DFT results

At the DFT (LDA) level, ordered MgGe0.5Si0.5O3 in Cc (remark: doubtful: it includes the strain energy of another functional's geometry) shows a ΔHf of -2.77 eV/atom.

At the DFT-r2SCAN level, Ta2WNb2MoC3N3 in Cm shows a ΔHf of -0.75 eV/atom.

According to LAK, Li4PCl in R-3m (remark: doubtful: it includes the strain energy of another functional's geometry) has a ΔHf of -1.12 eV/atom.

According to DFT-PBEsol, CeNi2GaAs in I4mm has a ΔHf of -0.71 eV/atom.